Simulation summary

crystal & system & theory & remark & result \\
\hline
reaction Mo(N(CH3)2)* + H* → Mo* + HN(CH3)2* on Mo(111) & - & harmonic transition-state theory on RPBE//rev-vdW-DF2 & a lower minimum lies just before the saddle & log10 of the forward rate constant in site⁻¹ s⁻¹ at 200 °C and unit coverages -2.8; log10 of the forward rate constant in site⁻¹ s⁻¹ at 300 °C and unit coverages 0.1; log10 of the forward rate constant in site⁻¹ s⁻¹ at 400 °C and unit coverages 2.2 \\
reaction Ru(dmpd)2* → Ru(CH3C(CH2)CHC(CH2)CH2)(dmpd)* + H* on Ru(10-15) & dmpd: 2,4-dimethylpentadienyl & harmonic transition-state theory on rev-vdW-DF2 & this method missed its lab check on barriers & log10(k$_f$/s⁻¹) at 200 °C 6.4; log10(k$_f$/s⁻¹) at 300 °C 7.5; log10(k$_f$/s⁻¹) at 400 °C 8.3; log10 k$_b$ (s⁻¹ per site, unit coverages) at 300 °C -6.3; log10 of the reaction probability per gas-surface collision at 300 °C 0.0 \\